Computed values

PBE predicts that tetragonal zirconia(100) surface (12.7 Å film) has an average nearest-neighbor distance ⟨d_NN⟩ of 2.064 Å, an extent of the slab's atomic coordinates along the surface normal of 11.17 Å and a shortest interatomic distance of 2.028 Å.